Formula; Space group; System; Method; Result
Fe₄Co₃NiB₄; Amm2; -; rSCAN; "density of states N(E) averaged over approximately E_F ± 0.4 eV 0.558 states/eV per atom; spin polarization P close to the Fermi level -53.27 %; maximum site-projected spin moment 2.523 Bohr magnetons"
W₆Si₃C₂N; P2; +1% biaxial strain parallel to (001), zero out-of-plane strain; PBEsol; "density of states N(E) averaged over approximately E_F ± 0.4 eV 0.476 states/eV per atom; strain energy E_s 4.991 meV per atom; average in-plane stress (tensile positive) 5.994 GPa"